Calculated properties

HISS predicts that interstitial molecular O2 in amorphous indium gallium oxide (In:Ga = 1:5) (site next to a void, relaxing at q = 0 to triplet O2 with no O–metal bonds) (remark: a learned potential made the glass; not checked against measurements, and a related check on crystals missed; one site in one model) has a (0/-) acceptor level below the conduction band of 1.47 eV.
DD-PBE0 gives substitutional F at the O site in amorphous InGaZnO4 (O site originally coordinated by three In atoms at 2.05, 2.06 and 2.12 Å) (remark: a learned potential made the glass; not checked against measurements; one site in one model; includes a lasting rearrangement of the glass) a (+/-) transition level below the conduction band of -0.77 eV.
DD-PBE0 predicts that F_O in amorphous In-Ga-Zn-O (In:Ga:Zn = 5:1:6) (O site, original bond lengths 1.90 Å (Ga), 1.97 Å (Zn), 2.11 Å (In), 2.12 Å (Zn)) (remark: a learned potential made the glass; not checked against measurements; one site in one model; includes a lasting rearrangement of the glass) has a (+/-) transition level below the conduction band of -0.91 eV.
hybrid DFT (HSE06) predicts that N-doped amorphous In-Zn-O (one N_O, In:Zn = 5:1) (O site originally coordinated by three In atoms at 2.06, 2.13 and 2.24 Å) (remark: a learned potential made the glass; not checked against measurements, and a related check on crystals missed; a single hole may be bound too weakly; one site in one model; includes a lasting rearrangement of the glass) has a (+/0) donor level below the conduction band of -0.23 eV and a (+/0) donor level above the valence band of 2.12 eV.
HSE06 (relaxed in HSE06) gives Cl-doped amorphous In-Ga-O (one Cl_O, In:Ga = 1:1) (at an O site with original bond lengths of 1.88 and 1.90 Å (Ga–O) and 2.18 Å (In–O)) (remark: a learned potential made the glass; not checked against measurements; one site in one model; may include the glass's own relaxation) a (+/-) transition level below the conduction band of -0.74 eV.
HISS gives hydrogen interstitial (H_i) in amorphous Ga2O3 (structure 2, 180 atoms per cell) (remark: a learned potential made the glass; not checked against measurements) a (+1/-1) CTL below the CBM (minimum-energy site for each charge, hydridic H only at -1) of 0.51 eV and an E_C − ε(+1/-1) with each charge state at its lowest-energy site of 0.51 eV.
HISS predicts that F-doped amorphous Ga-Zn-O (one F_O, Ga:Zn = 1:1) (on O site, pre-defect bond distances to Ga/Zn/Zn = 1.80/1.85/1.96 Å) (remark: a learned potential made the glass; not checked against measurements; one site in one model; the ion has left its site, so it's more like an interstitial near a neutral vacancy; includes a lasting rearrangement of the glass) has a (+/-) transition level below the conduction band of 0.22 eV.
HSE06 (relaxed in HSE06) gives F-doped amorphous In-Zn-O (one F_O, In:Zn = 1:1) (parent site O, CN = 4: Zn (1.93 Å), In (2.11, 2.13, 2.62 Å)) (remark: a learned potential made the glass; not checked against measurements; one site in one model) a (+/-) transition level below the conduction band of -1.40 eV.
hybrid DFT (HSE06) gives an O vacancy in amorphous In-Zn oxide (In:Zn = 2:1) (168-atom sample no. 3) (remark: a learned potential made the glass; not checked against measurements; the RPA puts such levels lower in energy; corrected for the glass's own relaxation) an E_C − ε(+2/0) with each charge state at its lowest-energy site of -0.44 eV.
hybrid DFT (HSE06) predicts that a-In-Ga-Zn-O (In:Ga:Zn = 2:3:1) containing an O_i defect (at a site where it rests at charge 0 as a peroxide ion, with O bonded to Ga at 1.91 Å, In at 2.13 Å, and O bonded to Zn at 2.05 Å, In at 2.25 Å, In at 2.62 Å) (remark: a learned potential made the glass; not checked against measurements, and a related check on crystals missed; a single hole may be bound too weakly; one site in one model) has a (0/-) acceptor level below the conduction band of 0.72 eV, a (-/2-) double acceptor level below the conduction band of 1.38 eV, a (0/-) acceptor level above the valence band of 1.80 eV and a (-/2-) double acceptor level above the valence band of 1.14 eV.
HSE06 (relaxed in HSE06) gives O_i in a-In-Ga-O (In:Ga = 2:1) (at a site where it rests at charge 0 as a peroxide ion, with O bonded to Ga at 2.14 Å, In at 2.24 Å, In at 2.44 Å, and O bonded to Ga at 2.05 Å, In at 2.23 Å, In at 2.40 Å, In at 2.63 Å) (remark: a learned potential made the glass; not checked against measurements, and a related check on crystals missed; one site in one model) a (0/-) acceptor level below the conduction band of 1.03 eV, a (-/2-) double acceptor level below the conduction band of 1.47 eV, a (0/2-) transition level above the valence band of 1.34 eV, a (0/-) acceptor level above the valence band of 1.55 eV and a (-/2-) double acceptor level above the valence band of 1.12 eV.
DFT (r2SCAN) predicts that self-trapped holes (a peroxide at charge +2) in amorphous In-Ga-Zn oxide (In:Ga:Zn = 1:3:6) (on atoms within a few Å of an O site at the top of the valence band, originally bonded to Ga at 1.87 Å, Zn at 1.94 Å, Zn at 1.95 Å, Zn at 2.24 Å) (remark: a learned potential made the glass; not checked against measurements, and a related check on crystals missed; a single hole may be bound too weakly; one site in one model) has a (2+/+) double donor level below the conduction band of 1.58 eV and a (2+/+) double donor level above the valence band of 0.09 eV.
DD-PBE0 predicts that O_i in a-In-Ga-O (In:Ga = 1:2) (site whose q = 0 relaxed structure is a peroxide, cation distances 1.97 Å (Ga) and 1.99 Å (Ga) for one O, 2.13 Å (Ga) and 2.23 Å (In) for the other) (remark: a learned potential made the glass; not checked against measurements, and a related check on crystals missed; one site in one model) has a (0/2-) transition level below the conduction band of 1.43 eV and a (0/2-) transition level above the valence band of 2.57 eV.
DFT (r2SCAN) gives molecular O2 at an interstitial site in a-In2O3 (site next to a void, relaxing at q = 0 to triplet O2 with no O–metal bonds) (remark: a learned potential made the glass; not checked against measurements, and a related check on crystals missed; one site in one model; in a larger cell the conduction band may take its electrons; includes a lasting rearrangement of the glass) a (0/2-) transition level below the conduction band of -0.25 eV and a (-/2-) double acceptor level below the conduction band of 0.01 eV.
hybrid DFT (HSE06) gives a vacancy of N in free-standing monolayer h-BN (remark: the conduction band edge is a weakly bound state; such values missed their lab check) a (+/0) donor level below the conduction band of 3.04 eV and a (0/-) acceptor level below the conduction band of 0.93 eV.
HISS predicts that interstitial O in amorphous In-Ga-Zn oxide (In:Ga:Zn = 1:2:1) (mean over sites) (remark: a learned potential made the glass; not checked against measurements, and a related check on crystals missed) has a (0/2-) transition level below the conduction band of 1.55 eV and a (0/2-) transition level above the valence band of 2.13 eV.
hybrid DFT (HSE06) gives F_O in amorphous In-Ga-Zn-O (In:Ga:Zn = 2:2:1) (mean value over the sites) (remark: a learned potential made the glass; not checked against measurements; some sites trap no further electrons; some of its traps are shallow in r2SCAN, and may ionise in a larger cell) a (+/-) transition level below the conduction band of -0.68 eV.
DD-PBE0 predicts that N_O in amorphous In-Ga-Zn-O (In:Ga:Zn = 1:1:2) (at an O site with original bond lengths of 1.84 and 1.88 Å (Ga–O) and 1.97 Å (Zn–O)) (remark: a learned potential made the glass; not checked against measurements, and a related check on crystals missed; a single hole may be bound too weakly; one site in one model) has a (0/-) acceptor level below the conduction band of 0.97 eV and a (0/-) acceptor level above the valence band of 2.52 eV.
DD-PBE0 predicts that H_i in a-In-Zn-O (In:Zn = 1:5) (mean over samples) (remark: a learned potential made the glass; not checked against measurements; some of its traps are shallow in r2SCAN, and may ionise in a larger cell) has an E_C − ε(+1/-1) with each charge state at its lowest-energy site of -0.47 eV.